DFT results

B3LYP-D4/C-PCM run on second intermediate in the aqueous cleavage of the B-O bond of B(OH)2-OPO(OH)2 (a cluster model of borophosphosilicate glass) by water (helped by H3PO4), 3 further explicit waters, etchant at 1 mol/L, associative path; at this point: adduct finished: distance between the central B and the leaving O = 1.489 Å
CCSD(T)//ωB97X-D3(BJ) run on gas-phase ion-pair dissociation e⁻ + CF2ClBr → CF2Br⁺ + Cl⁻ + e⁻ (remark: not checked against measurements) finished: thermochemical threshold at 0 K = 8.25 eV
ωB97M-V without VV10//ωB97X-D3(BJ) run on gaseous GeBrI3, name: bromotriiodogermane (remark: not checked against measurements) finished: static electronic polarizability (αxx + αyy + αzz)/3 = 23.7 Å3
r2SCAN meta-GGA run on interstitial F in amorphous In-Ga-Zn oxide (In:Ga:Zn = 1:3:6), charge -1, as a fluoride ion, with F bonded to Ga at 1.95 Å, Zn at 2.21 Å, Zn at 2.33 Å (remark: a learned potential made the glass) finished: highest local vibrational mode frequency of the defect (harmonic, frozen host) = 378 cm^-1, Bader partial charge on that fluorine = -0.80 e
ωB97M-V//ωB97X-D3(BJ) run on gas-phase ion-pair formation e⁻ + TaCl4(NMe2) → TaCl3(NMe2)⁺ + Cl⁻ + e⁻ (remark: not checked against measurements) finished: thermochemical threshold at 0 K = 6.63 eV
GGA-PBEsol run on Mo (Im-3m), [010] step on the (100) surface, no reconstruction, monolayer-high, from the (701) vicinal surface with 10.9 Å wide terraces (remark: rough, as it depends on the slab's thickness; such dipoles came out smaller than the few measured ones) finished: electric dipole moment of one repeat length of step (positive for work function change ΔΦ < 0) = 0.021 D
r2SCAN+rVV10 run on unsupported 8-cation-layer (111) slab cleaved from ferroelectric o-ZrO2 (Pca21), bulk P along [001], 4 surface oxygen per face per 46 Å² cell replaced, each by 2 fluorine atoms (remark: not checked against measurements; includes the effect of the field from its faces' net charge) finished: surface excess stress per side of the slab, parallel to the 7.17 Å cell axis (negative if compressive) = -0.57 N/m, excess stress per surface transverse to the 7.17 Å cell edge (positive values tensile) = -0.81 N/m, excess shear stress abs(σ12) per slab surface (axis 1 along the 7.17 Å lattice vector) = 0.34 N/m
CCSD(T)//ωB97X-D3(BJ) run on gaseous MoHCl4, name: tetrachlorohydridomolybdenum (remark: not checked against measurements) finished: vertical ionization energy = 8.73 eV, adiabatic ionization potential with rearrangement of the cation = 8.23 eV, vertical electron affinity EA_v = 2.86 eV, EA_ad = 3.55 eV, anion vertical detachment energy = 3.89 eV
r2SCAN+rVV10 run on clean (0001) facet of Ru, reaction Ru(tmm)(CO)3 → C7H5O3Ru* + H* (by C-H scission; Ru(tmm)(CO)3 = tricarbonyl(trimethylenemethane)ruthenium) at a full inhibitor layer of bis(dimethylamino)dimethylsilane (bound by SiMe2(NMe2)2 → SiC6H17N2* + ½ H2; 1.9 per nm²), 1.57 nm² periodic slab model (remark: not checked against measurements; an unconfirmed saddle; the inhibitors move aside, over an unknown barrier) finished: ETS relative to the separated reactants = 0.32 eV, activation barrier from the adsorbed state = 0.82 eV, shift of the transition-state energy by the inhibitor, inhibited less uninhibited surface, each at its best site = 3.95 eV
HSE06 hybrid DFT run on tetragonal (P42/nmc) HfO2 with Sc on 3.12% of the cation sites and Nb on 3.12% of the cation sites, stress-free, one quasi-random Hf30ScNbO64 cell (remark: not checked against measurements; the tetragonal cell is distorted, and is tetragonal only on average) finished: calculated band gap (counting any defect levels) = 4.90 eV
r2SCAN meta-GGA run on Ge3≡Ge• dangling bond near the GeO2/Ge(001) interface, d = 1.5 Å into Ge from interface 2, εF at EV of Ge, vs. H2 molecules (remark: one site in one model; not checked against measurements) finished: defect formation energy from the H-passivated site, charge state 0 = 0.77 eV, defect formation energy from the H-passivated site, charge state -1 = 0.60 eV
DD-RSH-CAM run on beta-MoSi2, F interstitial (F_i) finished: nearest-neighbour F–Si distance, charge state +1 = 1.74 Å, nearest-neighbour F–Si distance, charge state -1 = 1.66 Å
rev-vdW-DF2 run on splitting of surface-bound Ir(CH3NC(CH3)NCH2)(CO)2 into surface-bound Ir(CO)2 and CH3NC(CH3)NCH2 on iridium(111) (remark: this method missed its lab check) finished: Ea from the adsorbed reactant = 0.28 eV
rev-vdW-DF2//r2SCAN+rVV10 run on amorphous Al2O3 with 7.2 OH per nm², full inhibitor layer of butylsilane (bound by SiH3(nBu) + H* → SiC4H11* + H2), 1.11 nm² cell, 2.7 molecules per nm² (remark: r2SCAN+rVV10 missed its lab check on layers' densities and losses; one patch of a glass that a learned potential made; sensitive to the site; the slab has a lower form) finished: layer-averaged reaction energy per molecule = -1.34 eV, energy change on re-adsorption of the most loosely bound inhibitor molecule = -1.13 eV
r2SCAN on HSE06 geometries run on 4H-SiC (P63mc), Mg on Si's site next to interstitial H, 4H polytype, charge 0, spin 1/2, on the quasi-cubic site of Si, about C1 symmetry, nucleus: Si with 4 C at 1.85 to 1.89 Å, 1.85 Å from the atom with the most spin, the lower in isotropic coupling's size of 2 such finished: site spin magnetisation (Voronoi-cell integration) = -0.001 electrons
r2SCAN on r2SCAN+rVV10 geometries run on clean MgO(100) surface, surface Mg atom (bonded to 5 O, and to N of the adsorbate; 0.2 Å above the adsorbate-free surface's top heavy atom; one of 3 alike) beside intact adsorbed Ti(NMe2)4, surface concentration Γ = 0.71 nm⁻² finished: ground-state Bader charge of Mg = 1.68 e, net Bader charge of the core-ionized magnesium atom, core-hole charge included = 2.25 e